First-principles data

Compound  Space group  System  Theory  Average DOS within approximately ±0.4 eV of the Fermi level [states/eV per atom]
cubic InCu$_{4}$Sc  F$\bar{4}$3m  Ni$_{\mathrm{Cu}}$ defect, 1 out of 16  HSE03  0.303
SrAuZn3  I4mm  neutral B interstitial, 25-atom cell  MGGAC  0.437
TaW3Mo2N6  P3m1  neutral N vacancy (site 3 of 6), 48-atom cell  DFT (PBEsol)  0.661
L12 PdCu3  Pm-3m  -  TM  0.392